{"compound": "the reaction Ru(Me-amd)(CO)* → Ru(CO)* + Me-amd* on Ru(0001) precovered with 9.8 O per nm²", "system": "1.02 nm² cell, Me-amd: N,N'-dimethylacetamidinate", "method": "rev-vdW-DF2", "remark": "this method missed its lab check on clean surfaces' barriers; DFT didn't follow the whole path; it binds differently on the clean surface", "change in transition-state energy from the clean surface, with both energies relative to the gas [eV]": 2.11}
{"compound": "ALD surface step HI* + Cl* → HCl* + I* on Mo(110) with 8.9 nm⁻² of preadsorbed Cl", "system": "slab cell with a surface area of 1.12 nm²", "method": "rev-vdW-DF2", "remark": "this method missed its lab check on clean surfaces' barriers; it binds differently on the clean surface", "change in transition-state energy from the clean surface, with both energies relative to the gas [eV]": 2.82}